crystal & space group & case & functional & remark & result \\
\hline
ZrN & Fm3̄m, cubic & freestanding nanowire (growth direction [111], diameter 0.62 nm), 20 atoms/cell, cell formula Zr₁₀N₁₀, 300 K, I ∥ wire axis & RPBE on rescaled r2SCAN geometries & not checked against measurements & Sharvin conductance at a Fermi-level offset of -0.2 eV 0.622 G₀; Sharvin conductance at a Fermi-level offset of -0.1 eV 0.437 G₀ \\
Al3Ir & P63/mmc & free-standing 0.46 nm diameter [10-10] nanowire, 8 atoms per repeat, as Al6Ir2, 300 K, current along the wire & PBEsol + non-self-consistent spin-orbit coupling on rescaled r2SCAN geometries & not checked against measurements; partly reconstructed from the ideal cut; run without spin, though it may be magnetic & conductance in the ballistic limit 2.85 G₀; ballistic Landauer conductance per cross-sectional area G/A 1.34 ×10¹⁵ S/m²; ballistic conductance per area normalized to the bulk value 5.14; σ/σ_bulk (same constant τ) 3.47 \\
ZrAl₃ & I4/mmm, tetragonal & freestanding nanowire (growth direction [100], diameter 1.15 nm), D0₂₃ structure, repeat unit Al₁₈Zr₆ (24 atoms), 300 K, transport along the nanowire axis & RPBE on rescaled r2SCAN geometries & not checked against measurements; functionals differ widely on its moments & Sharvin conductance at a Fermi-level offset of -0.2 eV 4.19 G₀; Sharvin conductance at a Fermi-level offset of -0.1 eV 2.85 G₀; Sharvin conductance at a Fermi-level offset of +0.1 eV 4.02 G₀; Sharvin conductance at a Fermi-level offset of +0.2 eV 4.48 G₀ \\
W₂N & I4₁/amd, tetragonal & freestanding nanowire (growth direction [001], diameter 0.59 nm), 18 atoms/cell, cell formula W₁₂N₆, 300 K, I ∥ wire axis & DFT (r2SCAN) & not checked against measurements; magnetic here, unlike the bulk, perhaps spuriously; functionals differ widely on its moments; another spin state competes; gapped, so only thermal carriers conduct and the value is very unsure & conductance in the ballistic limit 0.111 G₀; ballistic Landauer conductance per cross-sectional area G/A 0.0311 ×10¹⁵ S/m²; ballistic conductance per area normalized to the bulk value 0.0431; σ/σ_bulk (same constant τ) 0.0189 \\
IrSi & Pnma & free-standing 1.05 nm diameter [010] nanowire, 20 atoms per repeat, as Ir10Si10, 300 K, current along the wire & PBEsol on rescaled r2SCAN geometries & not checked against measurements; functionals differ widely on its moments; its moments gain little, and may vanish with more k-points & conductance in the ballistic limit 5.47 G₀; ballistic Landauer conductance per cross-sectional area G/A 0.490 ×10¹⁵ S/m²; ballistic conductance per area normalized to the bulk value 0.707; σ/σ_bulk (same constant τ) 0.308 \\
NbSi₂ & P6₂22, hexagonal & freestanding nanowire (growth direction [101̄0], diameter 0.58 nm), 15 atoms/cell, cell formula Nb₅Si₁₀, 300 K, I ∥ wire axis & PBEsol on rescaled r2SCAN geometries & not checked against measurements; partly reconstructed from the ideal cut & conductance in the ballistic limit 0.987 G₀; ballistic Landauer conductance per cross-sectional area G/A 0.292 ×10¹⁵ S/m²; ballistic conductance per area normalized to the bulk value 0.838; σ/σ_bulk (same constant τ) 0.366 \\
HfSi₂ & Cmcm, orthorhombic & freestanding nanowire (growth direction [001], diameter 0.82 nm), 12 atoms/cell, cell formula Hf₄Si₈, 300 K, I ∥ wire axis & RPBE on rescaled r2SCAN geometries & not checked against measurements; functionals differ widely on its moments; another spin state competes & Sharvin conductance at a Fermi-level offset of -0.2 eV 2.27 G₀; Sharvin conductance at a Fermi-level offset of -0.1 eV 3.19 G₀; Sharvin conductance at a Fermi-level offset of +0.1 eV 4.15 G₀; Sharvin conductance at a Fermi-level offset of +0.2 eV 3.73 G₀ \\
Al₃Pd₂ & P3̄m1, trigonal & freestanding nanowire (growth direction [0001], diameter 0.63 nm), 10 atoms/cell, cell formula Al₆Pd₄, 300 K, I ∥ wire axis & RPBE on rescaled r2SCAN geometries & not checked against measurements & Sharvin conductance at a Fermi-level offset of -0.2 eV 3.22 G₀; Sharvin conductance at a Fermi-level offset of -0.1 eV 0.500 G₀; Sharvin conductance at a Fermi-level offset of +0.1 eV 0.131 G₀; Sharvin conductance at a Fermi-level offset of +0.2 eV 0.883 G₀ \\
Al3Ti & I4/mmm & free-standing 0.86 nm diameter [110] nanowire, D022 structure, 20 atoms per repeat, as Al15Ti5, 300 K, current along the wire & RPBE on rescaled r2SCAN geometries & not checked against measurements & conductance in the ballistic limit 3.61 G₀; ballistic Landauer conductance per cross-sectional area G/A 0.471 ×10¹⁵ S/m²; ballistic conductance per area normalized to the bulk value 0.984; σ/σ_bulk (same constant τ) 0.439; percentage of ballistic conductance carried by majority-spin electrons 52 % \\
ScAl & Pm-3m & free-standing 1.52 nm diameter [100] nanowire, 32 atoms per repeat, as Al16Sc16, 300 K, current along the wire & DFT (r2SCAN) & not checked against measurements; magnetic here, unlike the bulk, perhaps spuriously & conductance in the ballistic limit 8.12 G₀; ballistic Landauer conductance per cross-sectional area G/A 0.346 ×10¹⁵ S/m²; ballistic conductance per area normalized to the bulk value 0.911; σ/σ_bulk (same constant τ) 0.642; percentage of ballistic conductance carried by majority-spin electrons 52 % \\
Al₂Au & Fm3̄m, cubic & freestanding nanowire (growth direction [100], diameter 0.59 nm), 9 atoms/cell, cell formula Al₆Au₃, 300 K, I ∥ wire axis & PBEsol + non-self-consistent spin-orbit coupling on rescaled r2SCAN geometries & not checked against measurements; partly reconstructed from the ideal cut; run without spin, though it may be magnetic & conductance in the ballistic limit 2.69 G₀; ballistic Landauer conductance per cross-sectional area G/A 0.772 ×10¹⁵ S/m²; ballistic conductance per area normalized to the bulk value 1.17; σ/σ_bulk (same constant τ) 0.444 \\
TiSi₂ & Cmcm, orthorhombic & freestanding nanowire (growth direction [100], diameter 1.47 nm), 42 atoms/cell, cell formula Ti₁₄Si₂₈, 300 K, I ∥ wire axis & RPBE on rescaled r2SCAN geometries & not checked against measurements; functionals differ widely on its moments; its moments gain little, and may vanish with more k-points & Sharvin conductance at a Fermi-level offset of -0.2 eV 7.40 G₀; Sharvin conductance at a Fermi-level offset of -0.1 eV 6.98 G₀; Sharvin conductance at a Fermi-level offset of +0.1 eV 5.81 G₀; Sharvin conductance at a Fermi-level offset of +0.2 eV 5.86 G₀ \\